Simulation summary

formation of a rearranged VH2⁺ ion via e⁻ + VH3 → VH2⁺ + H + 2e⁻ in the gas phase by ωB97M-V//ωB97X-D3(BJ) (remark: not checked against measurements) => thermochemical threshold at 0 K 9.02 eV
process AlCl(OH)2(g) + e⁻ → Al(OH)2(g) + Cl⁺(g) + 2e⁻ by r2SCAN-D4//ωB97X-D3(BJ) (remark: not checked against measurements) => thermochemical threshold at 0 K 18.03 eV
the gas-phase dissociative electron attachment e⁻ + TaEtCl2 → TaCl2 + C2H5⁻ by PBE0-D3(BJ)//ωB97X-D3(BJ) (remark: not checked against measurements; a ground state's spin is unsure) => thermochemical threshold at 0 K 3.21 eV
dissociative electron capture by gaseous C2F3 to give C2F2⁻ and atomic fluorine, parent molecule: trifluorovinyl radical by CCSD(T)//ωB97X-D3(BJ) (remark: not checked against measurements) => thermochemical threshold at 0 K 2.50 eV
gas-phase dissociative electron attachment e⁻ + Nb(NtBu)H3 → NbH3⁻ + NtBu by ωB97M-V//ωB97X-D3(BJ) (remark: not checked against measurements; unsure, as CCSD(T) disagrees; the double hybrid and the other functionals disagree) => thermochemical threshold at 0 K 4.45 eV
gas-phase DEA channel Ir(CO)2 + e⁻ → Ir(CO)⁻ + CO by CCSD(T)//ωB97X-D3(BJ) (remark: not checked against measurements; includes a large, rough spin-orbit shift) => thermochemical threshold at 0 K 0.48 eV
process CoF2(g) + e⁻ → CoF(g) + F⁺(g) + 2e⁻ by ωB97M-V//ωB97X-D3(BJ) (remark: not checked against measurements; a ground state's spin is unsure; spin-contaminated) => thermochemical threshold at 0 K 22.68 eV
gas-phase electron-impact dissociative ionization e + ReO2Cl → ReOCl⁺ + O + 2e by CCSD(T)//ωB97X-D3(BJ) (remark: not checked against measurements; some of this molecule's thresholds have a large triples correction) => thermochemical threshold at 0 K 15.80 eV
gas-phase dissociative ionization e⁻ + GeF4(OMe2) → GeF3(OMe2) + F⁺ + 2 e⁻ by B2GP-PLYP-D3(BJ)//ωB97X-D3(BJ) (remark: not checked against measurements) => thermochemical threshold at 0 K 22.63 eV
formation of rearranged OAc⁺ from Pt(OAc) by electron impact in the gas phase (other products: Pt + 2e⁻) by ωB97M-V//ωB97X-D3(BJ) (remark: not checked against measurements; a ground state's spin is unsure) => thermochemical threshold at 0 K 10.68 eV
gas-phase dissociative electron attachment e⁻ + GaMe(hfac) → Ga(hfac)⁻ + CH3, hfac: hexafluoroacetylacetonato by ωB97M-V//ωB97X-D3(BJ) (remark: not checked against measurements) => thermochemical threshold at 0 K -0.45 eV
gas-phase ion-pair formation e⁻ + MoCpH → MoH⁺ + Cp⁻ + e⁻ by PBE0-D3(BJ)//ωB97X-D3(BJ) (remark: not checked against measurements; a ground state's spin is unsure) => thermochemical threshold at 0 K 8.92 eV
process MoO2ClBr(g) + e⁻ → MoO2Br(g) + Cl⁺(g) + 2e⁻ by r2SCAN-D4//ωB97X-D3(BJ) (remark: not checked against measurements) => thermochemical threshold at 0 K 17.41 eV
gas-phase dissociative ionization e⁻ + PCl2(NHMe) → PCl(NHMe) + Cl⁺ + 2 e⁻ by PBE0-D3(BJ)//ωB97X-D3(BJ) (remark: not checked against measurements) => thermochemical threshold at 0 K 16.46 eV
gas-phase ion-pair formation e⁻ + Si(OMe)2(OiPr) → Si(OMe)(OiPr)⁺ + OCH3⁻ + e⁻ by PBE0-D3(BJ)//ωB97X-D3(BJ) (remark: not checked against measurements) => thermochemical threshold at 0 K 9.58 eV
dissociative electron capture by gaseous SnH3(NiPr2) to give SnH2(NiPr2)⁻ and atomic hydrogen by ωB97M-V//ωB97X-D3(BJ) (remark: not checked against measurements) => thermochemical threshold at 0 K 1.14 eV
gas-phase reaction e + Co(SiH3)(CO)3 → CO⁺ + Co(SiH3)(CO)2 + 2e by r2SCAN-D4//ωB97X-D3(BJ) (remark: not checked against measurements; the double hybrid and the other functionals disagree; a ground state's spin is unsure) => thermochemical threshold at 0 K 16.09 eV
dissociative electron capture by gaseous AsF3 to give AsF2⁻ and atomic fluorine by CCSD(T)//ωB97X-D3(BJ) (remark: not checked against measurements) => thermochemical threshold at 0 K 3.89 eV
gas-phase dissociative ionization e⁻ + InCl2(OSiMe3) → InCl(OSiMe3) + Cl⁺ + 2 e⁻ by PBE0-D3(BJ)//ωB97X-D3(BJ) (remark: not checked against measurements) => thermochemical threshold at 0 K 16.66 eV
gas-phase ion-pair formation e⁻ + ZrCpBr2 → ZrBr2⁺ + Cp⁻ + e⁻ by B2GP-PLYP-D3(BJ)//ωB97X-D3(BJ) (remark: not checked against measurements) => thermochemical threshold at 0 K 10.23 eV
electron-induced heterolytic dissociation Ru(CO)3(N2) → Ru(CO)3⁻ + N2⁺ in the gas phase by PBE0-D3(BJ)//ωB97X-D3(BJ) (remark: not checked against measurements) => thermochemical threshold at 0 K 14.85 eV
neutral loss of PH3 on electron ionization of gaseous AlCl2(PH3) (products: AlCl2⁺ + PH3 + 2 e⁻) by ωB97M-V//ωB97X-D3(BJ) (remark: not checked against measurements) => thermochemical threshold at 0 K 8.19 eV
dissociative electron capture by gaseous SiCl2BrI to give SiCl2Br + I⁻ by r2SCAN-D4//ωB97X-D3(BJ) (remark: not checked against measurements) => thermochemical threshold at 0 K -0.09 eV
F⁻ + RhCl⁺ ion-pair channel of gas-phase RhFCl under electron impact by PBE0-D3(BJ)//ωB97X-D3(BJ) (remark: not checked against measurements) => thermochemical threshold at 0 K 9.64 eV